formula & case & method & remark & Gibbs free energy rise ΔG (25 °C, between the two barrier-defining points of ωB97M-V) [kJ/mol] \\
\hline
Si-O scission by HF$_2$⁻(aq) in SiF$_3$-OTi(OH)$_3$ (Ti silicate cluster) & associative attack at 1 molar etchant, with 3 more water molecules included explicitly & B3LYP-D4/C-PCM & this method missed its lab check; the metal has fewer neighbors than in many solids, so may react far more easily than its film; the metal may hold too few waters; forms with a further bridge, which can be much lower, were left out & 40.8 \\
Si-Ge bond-breaking step in wet etching of SiGe (modeled by the SiF$_3$-Ge(SiH$_3$)$_3$ cluster) by liquid water & +3 explicit H2O, pure H2O, associative & B3LYP-D4/C-PCM & this method missed its lab check; ωB97M-V's barriers for Ge and SiGe are far above those from measured etch rates & 74.4 \\
wet-chemical oxidation of the Ge-Ge bond in a GeH$_2$(GeH$_3$)-GeH$_3$ cluster representing germanium by aqueous HO$_2$⁻ & 6 additional explicit water molecules, 1 M etchant, single-step oxidation & B3LYP-D4/C-PCM & this method missed its lab check; ωB97M-V's barriers for Ge and SiGe are far above those from measured etch rates & 120.1 \\
the aqueous cleavage of the Si-O bond of Si(CH3)(OH)2-OSiH3 (a cluster model of a low-k organosilicate) by OH⁻ & 1 further explicit water, etchant at 1 mol/L, associative path & B3LYP-D4/C-PCM & this method missed its lab check; with so few waters the barrier may be far off & 65.8 \\
Si(OSiH$_3$)$_3$-OSiH$_3$ + NH$_4$⁺/F⁻ (aqueous Si–O cleavage, SiO$_2$ cluster model) & 3 additional explicit water molecules, 1 M preassociated etchant, associative pathway & B3LYP-D4/C-PCM & this method missed its lab check & 91.4 \\
aqueous cleavage of the Si-O bond of Si(OH)F2-OH by HF2⁻ with NH4⁺ & 3 additional explicit water molecules, 1 M preassociated etchant, associative pathway & B3LYP-D4/C-PCM & this method missed its lab check & 33.3 \\
aqueous Zr(OH)F$_2$-OZr(OH)$_3$ + HF$_2$⁻ reaction (Zr–O cleavage, ZrO$_2$ cluster model) & microsolvated by 3 extra waters, 1 mol/L etchant, metal binds the entering ligand first & B3LYP-D4/C-PCM & this method missed its lab check; the metal has fewer neighbors than in many solids, so may react far more easily than its film; the metal may hold too few waters; ωB97M-V's barriers on metals are below measured ones; forms with a further bridge, which can be much lower, were left out & 52.5 \\
the aqueous cleavage of the Si-O bond of SiF3-OZr(OH)3 (a cluster model of a silicate of Zr) by water (helped by H3PO4) & 3 further explicit waters, etchant at 1 mol/L, associative path & B3LYP-D4/C-PCM & this method missed its lab check; the metal has fewer neighbors than in many solids, so may react far more easily than its film; the metal may hold too few waters; forms with a further bridge, which can be much lower, were left out & 62.3 \\